First-principles data

Cl₃O₆Pr₃W in No. 176 by r²SCAN => Pr RMS displacement per axis at 298 K 0.072 Å, W RMS displacement per axis at 298 K 0.057 Å, O RMS displacement per axis at 298 K 0.078 Å, Cl RMS displacement per axis at 298 K 0.092 Å
2H-niobium diselenide in No. 194 by r2SCAN+rVV10 => Nb RMS displacement per axis at 298 K 0.077 Å, Se RMS displacement per axis at 298 K 0.084 Å
LTT La₂NiO₄ by r2SCAN+U => La RMS displacement per axis at 298 K 0.074 Å, Ni RMS displacement per axis at 298 K 0.073 Å, O RMS displacement per axis at 298 K 0.096 Å
RbMnF4 in P21/c by r2SCAN+U => Rb RMS displacement per axis at 298 K 0.138 Å, Mn RMS displacement per axis at 298 K 0.090 Å, F RMS displacement per axis at 298 K 0.134 Å
AsBO₅Pb in No. 144 by r²SCAN => Pb RMS displacement per axis at 298 K 0.106 Å, B RMS displacement per axis at 298 K 0.082 Å, As RMS displacement per axis at 298 K 0.080 Å, O RMS displacement per axis at 298 K 0.116 Å
Hf₂Zn in No. 139 by r²SCAN => Hf RMS displacement per axis at 298 K 0.073 Å, Zn RMS displacement per axis at 298 K 0.096 Å
In₂O₆W in No. 136 by r²SCAN => In RMS displacement per axis at 298 K 0.068 Å, W RMS displacement per axis at 298 K 0.058 Å, O RMS displacement per axis at 298 K 0.080 Å
B₃KO₆Zn in No. 2 by r²SCAN => K RMS displacement per axis at 298 K 0.127 Å, Zn RMS displacement per axis at 298 K 0.098 Å, B RMS displacement per axis at 298 K 0.097 Å, O RMS displacement per axis at 298 K 0.114 Å
ZnSc2S4 in Fd-3m by r²SCAN => Zn RMS displacement per axis at 298 K 0.097 Å, Sc RMS displacement per axis at 298 K 0.088 Å, S RMS displacement per axis at 298 K 0.086 Å
RbLuSe2 in R-3m by r2SCAN+rVV10 => Rb RMS displacement per axis at 298 K 0.125 Å, Lu RMS displacement per axis at 298 K 0.091 Å, Se RMS displacement per axis at 298 K 0.093 Å
MgSnTe2 in P3m1 by r2SCAN+rVV10 => Mg RMS displacement per axis at 298 K 0.138 Å, Sn RMS displacement per axis at 298 K 0.142 Å, Te RMS displacement per axis at 298 K 0.130 Å
Ba₂FeO₆Sc in No. 225 by r2SCAN+U => Ba RMS displacement per axis at 298 K 0.067 Å, Fe RMS displacement per axis at 298 K 0.052 Å, Sc RMS displacement per axis at 298 K 0.066 Å, O RMS displacement per axis at 298 K 0.077 Å
I₆OSr₄ in No. 186 by r2SCAN+rVV10 => Sr RMS displacement per axis at 298 K 0.128 Å, O RMS displacement per axis at 298 K 0.111 Å, I RMS displacement per axis at 298 K 0.133 Å
rhombohedral antimony triselenide in No. 166 by r2SCAN+rVV10 => Sb RMS displacement per axis at 298 K 0.128 Å, Se RMS displacement per axis at 298 K 0.113 Å
Ag₂F₇Sn in No. 15 by r²SCAN => Ag RMS displacement per axis at 298 K 0.124 Å, Sn RMS displacement per axis at 298 K 0.100 Å, F RMS displacement per axis at 298 K 0.147 Å
AsF₅Sr in No. 57 by r²SCAN => Sr RMS displacement per axis at 298 K 0.100 Å, As RMS displacement per axis at 298 K 0.110 Å, F RMS displacement per axis at 298 K 0.153 Å
La5Sn2O12 in C2/m by r²SCAN => La RMS displacement per axis at 298 K 0.074 Å, Sn RMS displacement per axis at 298 K 0.066 Å, O RMS displacement per axis at 298 K 0.086 Å
GeInTe₃ in No. 148 by r2SCAN+rVV10 => In RMS displacement per axis at 298 K 0.138 Å, Ge RMS displacement per axis at 298 K 0.119 Å, Te RMS displacement per axis at 298 K 0.123 Å
SrDy2S4 in Pnma by r²SCAN => Sr RMS displacement per axis at 298 K 0.101 Å, Dy RMS displacement per axis at 298 K 0.085 Å, S RMS displacement per axis at 298 K 0.091 Å
B₆Ba₇O₁₈Zr in No. 148 by r²SCAN => Ba RMS displacement per axis at 298 K 0.101 Å, Zr RMS displacement per axis at 298 K 0.074 Å, B RMS displacement per axis at 298 K 0.091 Å, O RMS displacement per axis at 298 K 0.111 Å
F₆Rb₂Tc in No. 164 by r²SCAN => Rb RMS displacement per axis at 298 K 0.134 Å, Tc RMS displacement per axis at 298 K 0.105 Å, F RMS displacement per axis at 298 K 0.146 Å
MoS₂Te₂W in No. 187 by r2SCAN+rVV10 => W RMS displacement per axis at 298 K 0.066 Å, Mo RMS displacement per axis at 298 K 0.070 Å, Te RMS displacement per axis at 298 K 0.074 Å, S RMS displacement per axis at 298 K 0.076 Å
MgWO4 in Pbcn by r²SCAN => Mg RMS displacement per axis at 298 K 0.079 Å, W RMS displacement per axis at 298 K 0.057 Å, O RMS displacement per axis at 298 K 0.078 Å
EuFeO₆Te in No. 163 by r2SCAN+U => Eu RMS displacement per axis at 298 K 0.074 Å, Fe RMS displacement per axis at 298 K 0.072 Å, Te RMS displacement per axis at 298 K 0.060 Å, O RMS displacement per axis at 298 K 0.085 Å
calcium phosphide in No. 206 by r2SCAN+rVV10 => Ca RMS displacement per axis at 298 K 0.105 Å, P RMS displacement per axis at 298 K 0.102 Å
CaMg4S5 in C2/m by r²SCAN => Ca RMS displacement per axis at 298 K 0.084 Å, Mg RMS displacement per axis at 298 K 0.098 Å, S RMS displacement per axis at 298 K 0.083 Å
Mn₂Zr in No. 194 by r²SCAN => Zr RMS displacement per axis at 298 K 0.067 Å, Mn RMS displacement per axis at 298 K 0.072 Å
AlCuGaO₄ in No. 91 by r²SCAN => Cu RMS displacement per axis at 298 K 0.066 Å, Ga RMS displacement per axis at 298 K 0.059 Å, Al RMS displacement per axis at 298 K 0.062 Å, O RMS displacement per axis at 298 K 0.069 Å
lithium erbium tetraphosphate in No. 15 by r²SCAN => Li RMS displacement per axis at 298 K 0.114 Å, Er RMS displacement per axis at 298 K 0.074 Å, P RMS displacement per axis at 298 K 0.074 Å, O RMS displacement per axis at 298 K 0.098 Å
CaMg₂Se₃ in No. 71 by r²SCAN => Ca RMS displacement per axis at 298 K 0.095 Å, Mg RMS displacement per axis at 298 K 0.116 Å, Se RMS displacement per axis at 298 K 0.093 Å
Cu₂MnSnTe₄ in No. 121 by r2SCAN+rVV10 => Cu RMS displacement per axis at 298 K 0.140 Å, Mn RMS displacement per axis at 298 K 0.129 Å, Sn RMS displacement per axis at 298 K 0.113 Å, Te RMS displacement per axis at 298 K 0.116 Å
As₂K₂S₆Sn in No. 147 by r2SCAN+rVV10 => K RMS displacement per axis at 298 K 0.169 Å, Sn RMS displacement per axis at 298 K 0.105 Å, As RMS displacement per axis at 298 K 0.117 Å, S RMS displacement per axis at 298 K 0.137 Å